Simulation summary

compound; symmetry; system; functional; remark; conduction band minimum below the vacuum level [eV]
SnTeS₄; P2/m; two-dimensional (2D) nanosheet, 2 monolayers; rVV10; -; 5.53
ZnInGeAs₃; Cm; (010) face, 6.1-Å-thick slab; HSE; -; 4.60
Hf2TiS4Se2; C2/m; sheet, 1 layer; HSE06+D3; -; 5.19
LaCO; C2/m; (010) face, 7.9-Å-thick slab; GGA-PBEsol; -; 1.83
Pb₄SnS₅; I4/m; (100) face, 13.9-Å-thick slab; HSE; -; 3.77
CaZrP2; -; (11-20) film, about 9 Å thick (on the ordered crystal's own axes), with Cd for the outermost Ca; HSE12s+SOC; -; 4.67
chalcopyrite CdSiSb₂; -; (110) face, 9.0-Å-thick slab; TASK; -; 4.21
ordered PbS₀.₅Se₀.₅; Fmmm; (100) face, 10.6-Å-thick slab; r²SCAN; -; 4.23
La2SnO5; Pbam; (100) surface, 9.8 Å film; optB86b-vdW; -; 3.73
Ga2TeSe; P63mc; sheet, 2 layers; LDA; doubtful; 4.90
Sn2Se3; R-3c; (10-11) surface, 5.8 Å film; GGA-PBEsol; -; 4.72
ordered K₀.₈Na₀.₂At; R3̄m; (112̄0) face, 5.0-Å-thick slab; r²SCAN; -; 1.85
InMnVF6; P312; (11-20) surface, 11.0 Å film; GGA-PBEsol; -; 4.36
IrPTe; P2₁3; (001) face, 12.0-Å-thick slab; r²SCAN; -; 4.57
1T-HfS2; P-3m1; sheet, 2 layers; r²SCAN+D3(BJ); -; 5.09
AgGaTe₂; R3m; (112̄0) face, 8.9-Å-thick slab; HSE; -; 4.14
Cd₂OSe; Pnma; (100) face, 12.0-Å-thick slab; HSE; -; 4.42
HgZn2SSe2; Imm2; (010) surface, 8.1 Å film; GGA-PBEsol; -; 4.32
CoAlCl₆; C2; two-dimensional (2D) nanosheet, 3 monolayers; rVV10; -; 5.74
Ga₃PAs₂; Cmc2₁; (010) face, 10.2-Å-thick slab; r²SCAN; -; 3.80
Cd₃SSeTe; Cc; (010) face, 7.5-Å-thick slab; r²SCAN; -; 4.04
ZrGeO₄; P2₁/c; (010) face, 7.0-Å-thick slab; LDA; -; 5.13
Al₅PAsSb₃; Imm2; (010) face, 8.4-Å-thick slab; GGA-PBEsol; -; 4.31
ZrTe; -; neutral missing Te atom in a sheet, 36-atom simulation cell; HSE12s; doubtful; 3.84
ordered Mg₀.₅Hg₀.₅S; Pna2₁; (010) face, 12.2-Å-thick slab; HSE; -; 3.97
Cu2HfS3; P21/m; (010) surface, 7.3 Å film; HSE; -; 3.58
CdI₂; -; two-dimensional (2D) nanosheet; r²SCAN; -; 3.76
ZrF4; -; neutral F vacancy in a sheet, 40-atom cell; optB88-vdW; -; 3.95
In₃P₂As; P6₃mc; (101̄0) face, 10.9-Å-thick slab; mBEEF; -; 4.22
CdSn₄Se₅; I4/m; (110) face, 13.2-Å-thick slab; HSE; -; 3.55
TeSe₂; C2; two-dimensional (2D) nanosheet, 5 monolayers; r²SCAN+D3(BJ)+SOC; -; 4.09
Bi₂Sb₂TeSe₅; -; two-dimensional (2D) nanosheet; HSE06@PBE; -; 4.78